{"formula": "PbMgSe2", "sg": "P4mm", "case": "P = 2 GPa", "xc": "vdW-DF-cx", "remark": "doubtful", "D(E) averaged from about 0.2 eV below to about 0.2 eV above E_F [states/eV per atom]": 0.034}
{"formula": "hcp Os", "case": "P = 2 GPa", "xc": "GGA-PBEsol", "D(E) averaged from about 0.2 eV below to about 0.2 eV above E_F [states/eV per atom]": 0.566, "average Fermi velocity [10⁵ m/s]": 8.061}
{"formula": "Hg2AsBr", "sg": "R3m", "xc": "GGA-PBE", "D(E) averaged from about 0.2 eV below to about 0.2 eV above E_F [states/eV per atom]": 0.145}
{"formula": "MgCu2-type Al2Sc", "xc": "vdW-DF-cx", "D(E) averaged from about 0.2 eV below to about 0.2 eV above E_F [states/eV per atom]": 0.604}
{"formula": "NbTa2C3", "sg": "Immm", "xc": "GGA-PBE", "D(E) averaged from about 0.2 eV below to about 0.2 eV above E_F [states/eV per atom]": 0.321}
{"formula": "Pt2ThSi2", "sg": "I4/mmm", "case": "(100) in-plane biaxial strain of -3.6%, no out-of-plane cell relaxation", "xc": "LAK", "D(E) averaged from about 0.2 eV below to about 0.2 eV above E_F [states/eV per atom]": 0.412}
{"formula": "ZrTaGe2", "sg": "R-3m", "xc": "r²SCAN", "D(E) averaged from about 0.2 eV below to about 0.2 eV above E_F [states/eV per atom]": 0.513, "average Fermi velocity [10⁵ m/s]": 4.674}
{"formula": "Ni3PdGe4", "sg": "Pm", "xc": "GGA-PBEsol", "D(E) averaged from about 0.2 eV below to about 0.2 eV above E_F [states/eV per atom]": 0.288}
{"formula": "LuPdIn", "sg": "P-62m", "case": "-2% biaxial strain in the (0001) plane", "xc": "r²SCAN", "D(E) averaged from about 0.2 eV below to about 0.2 eV above E_F [states/eV per atom]": 0.597, "mean in-plane stress (negative in compression) [GPa]": -2.823}
{"formula": "SnPbMg2Li4", "sg": "R-3m", "case": "uniaxial ε_[0001] = +3%, ε_⊥ = 0", "xc": "GGA-PBE", "D(E) averaged from about 0.2 eV below to about 0.2 eV above E_F [states/eV per atom]": 0.241, "E_strained − E_unstrained [meV/atom]": 4.165, "σ (uniaxial, tension positive) [GPa]": 2.339}
{"formula": "Ti2TaHfSi4", "sg": "Pmm2", "case": "P = 3 GPa", "xc": "RPBE", "D(E) averaged from about 0.2 eV below to about 0.2 eV above E_F [states/eV per atom]": 0.580}
{"formula": "purple gold (Al2Au)", "xc": "GGA-PBEsol", "D(E) averaged from about 0.2 eV below to about 0.2 eV above E_F [states/eV per atom]": 0.302, "average Fermi velocity [10⁵ m/s]": 10.95, "VRH shear modulus G [GPa]": 41.51, "Young's modulus (Voigt–Reuss–Hill average) [GPa]": 111.2, "C11 [GPa]": 154.1, "C12 [GPa]": 95.63}
{"formula": "Cu3MgO4", "sg": "P-43m", "case": "P = 8 GPa", "xc": "vdW-DF-cx", "D(E) averaged from about 0.2 eV below to about 0.2 eV above E_F [states/eV per atom]": 1.061, "maximum local spin moment [Bohr magnetons]": 0.000}
{"formula": "InAuLa", "sg": "P-62m", "case": "lattice parameters set to LaRhIn values", "xc": "PW91", "D(E) averaged from about 0.2 eV below to about 0.2 eV above E_F [states/eV per atom]": 0.436}
{"formula": "Cs", "sg": "Im-3m", "case": "+3% biaxial strain in the (111) plane", "xc": "LDA", "D(E) averaged from about 0.2 eV below to about 0.2 eV above E_F [states/eV per atom]": 1.264, "average Fermi velocity [10⁵ m/s]": 5.399}
{"formula": "In2Al2As3Bi", "sg": "R3m", "xc": "r²SCAN", "D(E) averaged from about 0.2 eV below to about 0.2 eV above E_F [states/eV per atom]": 0.087}